r²SCAN run on tetragonal Al4Au3GaY2 (P-4m2) finished: formation energy = -0.74 eV per atom
r2SCAN+U run on monoclinic Mg2Mn3O8 (C2/m) finished: effective mass of electrons along the crystallographic b axis = 3.5 mₑ, me* (⊥ bc) = 3.5 mₑ, electron effective mass along c = 4.1 mₑ
r2SCAN+rVV10 run on monoclinic FrLi3Te2 (C2/m) finished: convex hull distance ΔE_hull = 18 meV atom⁻¹, crystal density = 4.54 g/cm^3, spin-orbit-corrected formation energy per atom = -1.178 eV per atom
r²SCAN run on orthorhombic Ac2CsLiO4 (Cmcm) finished: NN Li–O separation = 1.98 Å, NN Ac–O separation = 2.41 Å, NN Cs–O separation = 3.32 Å
r²SCAN run on hexagonal Al2Au2In (P6_3/mmc) finished: unscreened Drude plasma energy = 6.48 eV, lowest unscreened intraband plasma energy over electric-field directions = 5.50 eV, lowest plasmon energy ħω_pl = 8.98 eV, negative of the ratio of the real to the imaginary part of the permittivity at 633 nm = 0.34, αs (opaque sample) = 28 %, luminous transmittance of a 10 nm thick film = 24 %
r²SCAN run on Ba3Sc2Ge4O14 (C2) finished: me* (27° from [001]) = 0.52 mₑ, electron mass transverse to that direction = 0.46 mₑ
r2SCAN+rVV10 run on K5HBr4 (I4/mmm) finished: average Bader volume of K = 22.9 Å3, average Bader volume of H = 30.9 Å3, average Bader volume of Br = 47.0 Å3
r²SCAN run on KLiMoO4 (Cc) finished: cell volume per atom = 16.9 Å^3/atom
r²SCAN run on tetragonal Ga3La2NiPt4 (P-4m2) finished: NN Pt–Ga separation = 2.52 Å, NN Ni–Pt separation = 2.56 Å, NN La–Pt separation = 3.16 Å
r2SCAN+U run on trigonal BaMnO8P2 (P-3) finished: effective DOS Nv (T = 300 K) = 2.9e+20 cm^-3, splitting between the top valence band and the next same-spin band = 0.00 eV, energy separation between the spin-up and spin-down valence-band maxima = 0.07 eV
r2SCAN+rVV10 run on rhombohedral Ac2BrRh (R-3m) finished: formation energy = -1.30 eV per atom
r²SCAN run on trigonal O2STb2 (P-3m1) finished: electron effective mass in the ab plane = 0.60 mₑ, electron effective mass along c = 0.82 mₑ